Crystal; Space group; Method; Density of states within about 0.2 eV of the Fermi level [states/eV per atom]
ordered Sr₀.₅Ca₁.₅Ge₃; Pm, #6; vdW-DF-cx; 0.226
Pt₃Ni₃Ge₄; Cm, #8; MS1; 0.440